DFT results

With PBEsol, we obtain for In4GaAl3As8 [I-4m2] a single-crystal elastic constant C13 of 48.67 GPa, a single-crystal elastic constant C33 of 90.85 GPa, a single-crystal elastic constant C44 of 42.32 GPa, a ν_VRH of 0.281, a H_V (empirical estimate) of 4.902 GPa and a longitudinal sound speed in the polycrystalline material of 4.635 km s⁻¹.
With HSE06, we obtain for GaZnTi2 [P4/mmm, No. 123] a single-crystal elastic constant C13 of 95.78 GPa, a single-crystal elastic constant C33 of 162.7 GPa, a single-crystal elastic constant C44 of 106.5 GPa, a ν_VRH of 0.287, a longitudinal sound speed in the polycrystalline material of 5.676 km s⁻¹ and a v_t (polycrystal) of 3.103 km s⁻¹.